When the gas-phase reaction TaCl3 → TaCl2 + Cl is calculated with a collision-limit estimate on PBE0-D3(BJ) (remark: not checked against measurements; a ground state's spin is unsure), the log₁₀ of the upper-bound high-pressure-limit rate coefficient in s⁻¹ at 200 °C is -33.6, the log₁₀ of the upper-bound high-pressure-limit rate coefficient in s⁻¹ at 300 °C is -24.8 and the log₁₀ of the upper-bound high-pressure-limit rate coefficient in s⁻¹ at 400 °C is -18.7. When the gas-phase reaction SnH3F → SnH3 + F is calculated with a collision-limit estimate on r2SCAN-D4//PBE0-D3(BJ) (remark: not checked against measurements), the log₁₀ of the upper-bound high-pressure-limit rate coefficient in s⁻¹ at 200 °C is -36.6, the log₁₀ of the upper-bound high-pressure-limit rate coefficient in s⁻¹ at 300 °C is -27.3 and the log₁₀ of the upper-bound high-pressure-limit rate coefficient in s⁻¹ at 400 °C is -20.7. When the gas-phase reaction AlCl2(NHEt) → AlCl2 + NHEt is calculated with a collision-limit estimate on ωB97M-V//PBE0-D3(BJ) (remark: not checked against measurements), the log₁₀ of the upper-bound high-pressure-limit rate coefficient in s⁻¹ at 200 °C is -27.4, the log₁₀ of the upper-bound high-pressure-limit rate coefficient in s⁻¹ at 300 °C is -19.3 and the log₁₀ of the upper-bound high-pressure-limit rate coefficient in s⁻¹ at 400 °C is -13.6. We ran a collision-limit estimate on r2SCAN-D4//PBE0-D3(BJ) on the gas-phase reaction GaMe(OH)2 → GaMe(OH) + OH (remark: not checked against measurements) and found that its log₁₀ of the upper-bound high-pressure-limit rate coefficient in s⁻¹ at 200 °C is -28.2, its log₁₀ of the upper-bound high-pressure-limit rate coefficient in s⁻¹ at 300 °C is -20.1 and its log₁₀ of the upper-bound high-pressure-limit rate coefficient in s⁻¹ at 400 °C is -14.4.